Calculated properties

Compound & Functional & Remark & Result \\
\hline
amorphous Sb$_{55}$Si$_{15}$Te$_{23}$S$_{7}$ & r²SCAN with HSE06's shift & a learned potential made the glass; this method failed a lab check: Tauc gap, between like materials & computed Tauc gap 0.303 eV \\
amorphous As$_{42}$S$_{58}$ & a learned potential & - & density 3.027 g/cm³; number density 36.41 atoms/nm³; mean coordination 2.422 \\
amorphous 80.2SiO$_{2}$–10.2K$_{2}$O–9.6Na$_{2}$O (mol%) & r²SCAN+rVV10 & a learned potential made the glass & density 2.324 g/cm³; Young's modulus 45.5 GPa; mean coordination of the cations 4.63; mean bond length 2.078 Å; formation energy -2.82 eV/atom \\
amorphous Sb$_{45}$As$_{10}$Se$_{45}$ & r²SCAN with HSE06's shift & a learned potential made the glass & refractive index at 1550 nm 3.905 \\
amorphous Ge$_{11}$Se$_{50}$Te$_{39}$ & r²SCAN with HSE06's shift & a learned potential made the glass; this method failed a lab check: Tauc gap, between like materials & computed Tauc gap 0.887 eV \\
amorphous As$_{19}$Ge$_{7}$Sb$_{7}$Se$_{67}$ & HSE06 & a learned potential made the glass & computed gap without tail states 2.22 eV \\
amorphous 63ZnO–20WO$_{3}$–17GeO$_{2}$ (mol%) & r²SCAN+rVV10 & a learned potential made the glass & density 5.654 g/cm³; Young's modulus 65.5 GPa; mean coordination of the cations 4.51; mean bond length 1.920 Å; formation energy -1.84 eV/atom \\
amorphous 69.3SiO$_{2}$–30.7B$_{2}$O$_{3}$ (mol%) & r²SCAN with HSE06's shift & a learned potential made the glass & computed Tauc gap 8.39 eV; refractive index at 633 nm 1.455 \\
amorphous 22La$_{2}$O$_{3}$–42.7HfO$_{2}$–35.4ZrO$_{2}$ (mol%) & r²SCAN with HSE06's shift & a learned potential made the glass & computed Tauc gap 5.42 eV; refractive index at 633 nm 2.085 \\
amorphous 33.6B$_{2}$O$_{3}$–22.7Al$_{2}$O$_{3}$–43.8SiO$_{2}$ (mol%) & r2SCAN & a learned potential made the glass & static dielectric constant 4.60 \\
amorphous Si$_{36}$Ge$_{14}$S$_{50}$ & r²SCAN with HSE06's shift & a learned potential made the glass & refractive index at 1550 nm 2.405 \\
amorphous Si$_{0.5}$Y$_{0.38}$Al$_{0.12}$O$_{1.384}$N$_{0.244}$ & r²SCAN with HSE06's shift & a learned potential made the glass & computed Tauc gap 5.13 eV; refractive index at 633 nm 1.809 \\
amorphous Si$_{0.57}$Y$_{0.3}$Mg$_{0.13}$O$_{0.607}$N$_{0.742}$ & r2SCAN & a learned potential made the glass & static dielectric constant 12.7 \\
amorphous Si$_{0.91}$Al$_{0.09}$O$_{1.374}$N$_{0.387}$ & r²SCAN with HSE06's shift & a learned potential made the glass & computed Tauc gap 5.77 eV; refractive index at 633 nm 1.606 \\
amorphous 65Ta$_{2}$O$_{5}$–35Al$_{2}$O$_{3}$ (mol%) & r²SCAN+rVV10 & a learned potential made the glass & density 6.472 g/cm³; Young's modulus 97.6 GPa; mean coordination of the cations 5.17; mean bond length 1.903 Å; formation energy -3.07 eV/atom \\
amorphous Ge$_{38}$Sb$_{9}$Te$_{53}$ & r²SCAN+rVV10 & a learned potential made the glass & density 5.479 g/cm³; Young's modulus 24.9 GPa; mean coordination 2.96; mean bond length 2.740 Å; formation energy 0.0587 eV/atom \\